DFT results

SrAl2As2 in P6_3/mmc, no. 194 by GGA-PBEsol -> elastic stiffness constant C44 36.93 GPa, Poisson's ratio (Voigt–Reuss–Hill average) 0.231, polycrystalline longitudinal elastic wave velocity v_l 5.285 km/s, transverse wave speed c_T in a polycrystalline solid 3.125 km/s, Debye temperature derived from elastic moduli 355.6 K